Calculated properties

diamond cubic elemental silicon (space group Fd3̄m, #227), substitutional Mg atom, net spin 1 μB at charge -1 and 0 μB at charge -2 by DD-r2SCAN (remark: such values missed their lab check) => vertical emission energy for radiative electron capture at charge state -1 0.21 eV, vertical photoionisation energy for electron release from charge state -2 0.49 eV, vertical emission energy for radiative capture of a hole by the defect in charge state -2 0.66 eV, vertical photoionization energy for hole emission from charge state -1 0.94 eV
monoclinic hafnium(IV) oxide, substitutional C impurity at the O site, on the O site with 3 Hf neighbours at a mean 2.08 Å, net spin 0 μB at charge +6 and 1 μB at charge +5 by HISS (remark: it has rearranged away from the named sites; one charge is never the lowest (negative U); an unsure charge correction; the host also self-traps holes; such values missed their lab check) => vertical emission energy for radiative capture of a hole by the defect in charge state +5 0.90 eV, vertical photoionization energy for hole emission from charge state +6 5.09 eV